DFT results

| Formula | Symmetry | Case | Theory | Remark | Result |
|---|---|---|---|---|---|
| gas-phase ligand-exchange reaction In(CH3)3 + SiCl(CH3)3 → In(CH3)2Cl + Si(CH3)4 | - | - | PW6B95-D3(BJ)//ωB97X-D3(BJ) | not checked against measurements | ΔH‡ (298 K, singlet path, vs. separated reactants) 116.6 kJ mol⁻¹ |
| cubic Sc2O3 | No. 206 | Co interstitial (Co(i)), under the most favourable growth conditions for the dopant, Δμ_Co = 0 eV relative to the elemental phase | r2SCAN with HSE06 band edges | a lower state may be missing; an unsure finite-size correction; not checked against measurements | defect formation energy of the +4 charge state for E_F at the valence band edge -4.57 eV |
| amorphous In-Ga-Zn oxide (In:Ga:Zn = 2:3:1) | - | O atom (bonded to 2 Ga; to 3 Ga without the defect; 1.68 Å from the defect) at interstitial H (charge -1; as a hydroxyl; nearest metals Ga at 2.3 Å, Zn at 2.5 Å, In at 2.6 Å, Ga at 3.1 Å and In at 3.1 Å) | r2SCAN | not checked against measurements; a learned potential made the glass; metals trap two of the electrons, and in HSE06 such forms are almost never as stable as charge +1; includes a lasting rearrangement of the glass; without the cell's charged background, about 0.2 eV higher per unit of positive charge; with the core hole its sign may differ | initial-state contribution to the O 1s binding energy shift from the average over O atoms in the defect-free film -0.46 eV; ΔE_B(O 1s, initial state) with respect to the same site in the defect-free cell -0.66 eV |
| ScAl | Pm-3m | free-standing 1.43 nm thick (110) film, 6 atomic layers | PBEsol on rescaled r2SCAN geometries | this method missed its lab check on elements' work functions | workfunction ϕ 3.64 eV |
| bare (0001)-oriented ruthenium surface | - | C atom (bonded to O and 3 C) of intact adsorbed tBuOH, areal coverage of 0.99 per square nanometer | r2SCAN+rVV10 | - | C-O bond distance 1.47 Å; smallest bond length d(C–C) 1.51 Å; longest C-C bond distance 1.52 Å; height along the surface normal, measured from the adsorbate-free slab's topmost heavy atom 3.4 Å |
| initially clean TiO2-terminated tetragonal SrTiO3(001) slab with 9.9 HCl per square nanometre adsorbed | - | removal of one surface atom as SrCl2(g), 1.21 nm² surface cell | HSE06//r2SCAN+rVV10 | not checked against measurements; a rebuilt layer, which a real surface needn't reach; an upper bound | lowest-energy removal cost among the sites examined, any ligands taken off the surface 3.03 eV |
| amorphous InGaZnO_x (In/Ga/Zn molar ratio 2/1/3) | - | In atom (bonded to 6 O; 3.72 Å from the defect) at an O vacancy (charge +2; the missing O was bonded to 2 In and 2 Zn; nearest metals Zn at 1.8 Å, In at 2.6 Å, Zn at 2.6 Å, In at 2.7 Å and In at 3.4 Å) | r2SCAN | such values missed their lab check, which had only other elements; a learned potential made the glass; includes a lasting rearrangement of the glass | nuclear quadrupole interaction constant C_Q(¹¹⁵In) -249 MHz; η (EFG) 0.61 |
| Cl-terminated Si0.5Ge0.5(100)-(2×1) with one Cl per dimer atom | - | etch step (*Si)2(*SiCl)GeCl + H(g) → (*Si)(*SiCl)GeHCl + *Si• (H• breaking the Ge-Si back bond, from the Ge side), reacting Ge (initial bonds Cl 2.16, Si 2.40, Si 2.41, Si 2.46 Å, 2.41 Å bond broken), 1.22 nm² cell area | r2SCAN+rVV10 | not checked against measurements; one random arrangement of the alloy; the product isn't quite the equation's | reaction energy E_rxn of product formation at the best site located, referenced to infinitely separated reactants -0.89 eV |
| amorphous gallium zinc oxide with an atomic Ga:Zn ratio of 1:2 | - | Ga atom (neighbours O at 1.84, 1.88 and 1.91 Å; H at 1.54 Å; nearest metal Zn at 2.79 Å; 1.54 Å from the defect) at an O vacancy holding one H (charge -1; as H on metal; the missing O was bonded to 3 Ga; nearest metals Ga at 1.5 Å, Ga at 1.9 Å, Ga at 2.0 Å, Zn at 2.5 Å and Zn at 3.4 Å) | r2SCAN ΔSCF | not checked against measurements; a learned potential made the glass; it may ionize in a larger cell; metals trap two of the electrons, and in HSE06 such forms are almost never as stable as charge +1; without the cell's charged background, about 0.2 eV higher per unit of positive charge | ΔBE(Ga 2p) relative to the Ga mean in the defect-free film -0.46 eV |
| α-quartz SiO2(0001) surface at a geminal hydroxyl coverage of 9.7 nm⁻² | - | Si atom (bonded to 2 H, and to O of the surface) of intact adsorbed SiH2, areal coverage of 0.70 per square nanometer | r2SCAN ΔSCF on r2SCAN+rVV10 geometries | its lab check passed, but had no case like this | Si 2p3/2 binding energy (referenced to the vacuum level of the adsorbate-free surface, calibrated to one measured line) 105.70 eV; Si 2p3/2 core-level shift with respect to the substrate line -2.99 eV; Si 2p3/2 initial-state shift vs. the substrate line -2.70 eV; final-state (screening) contribution to the Si 2p3/2 binding energy shift from the substrate line -0.29 eV |
| Cd1 Se1 | No. 186 | gallium on a cadmium site at an I2-type (0001) stacking fault, charge q = +1, vs. the same site in the bulk on the polar fault's lower-energy side | r2SCAN (VASP) | not checked against measurements; uncertain by about 0.01 eV from the potential step across the fault | E_site at d = 0.4 Å from the fault center (cation-face side, cubic layer) 0.019 eV; relative energy of the site in a cubic-stacked layer 3.1 Å from the fault centre towards the anion-terminated face -0.005 eV; E_site at d = 4.0 Å from the fault center (cation-face side, hexagonal layer) 0.048 eV; E_site at d = 11.1 Å from the fault center (cation-face side, hexagonal layer) 0.052 eV |
| hydroxylated monoclinic ZrO2(001) surface bearing 7.5 bridging OH/nm², after 3.7 OH/nm² were substituted by Cl | - | 1.07 nm² surface cell | r2SCAN+rVV10 | from a provisional projection | mean ICOHP of the intact Zr–O back bonds before modification, for surface Zr bonded to 1 Cl of the added atoms -4.47 eV; mean ICOHP of the intact Zr–O back bonds after modification, for surface Zr bonded to 1 added Cl -4.51 eV |
| CoSi2 | Fm-3m | Be migration by the vacancy mechanism, on Si's site, paired with a vacancy of Si, rich limits set by the pure elements or spontaneous vacancies, ignoring other compounds | RPBE on r2SCAN geometries | the same calculation in r2SCAN missed its lab check; an upper bound; diffusion in real samples may be far faster | E_a for diffusion, equilibrium c_v, Co-rich 2.78 eV; E_a for diffusion, equilibrium c_v, Si-rich 3.40 eV |
| V_Si near the SiO2/Si(111) interface | - | 1.5 Å from interface 2 into the Si, bonded to 4 Si atoms | HISS | one site in one model; a nearby site is lower; a lower state of another sort isn't counted; includes a wider rearrangement of the stack; the carrier is trapped on other atoms nearby; the same calculation in HSE06 missed its lab check | defect effective U parameter centered on charge state -1 0.83 eV |
| Ga1 P1 | - | Mn incorporated on the Ga sublattice (Mn(Ga)), charge 0, spin 2, about C3v symmetry, nucleus: P with 3 Ga at 2.35 to 2.37 Å and 1 Mn at 2.42 Å, 2.42 Å from the atom with the most spin | HSE06 | rough, as it's sensitive to the k-mesh; the isotropic part lacks core polarization | isotropic ³¹P hyperfine coupling constant -22.1 MHz; axial hyperfine parameter b of phosphorus-31 (with A∥ = a + 2b) -19.1 MHz |
| WF6 adsorbed on AlN(10-10) with one OH on each top Al and one H on each top N | - | undissociated, 1.08 molecules/nm² | RPBE-D3//r2SCAN+rVV10 | not checked against measurements; partly dissociated, with a bond stretched by over 18%; the surface is metastable, as it has a lower form; at best metastable, as a reacted form is lower in r2SCAN+rVV10; a bond of the surface opens | E_slab+ads − E_slab − E_ads,free -0.65 eV |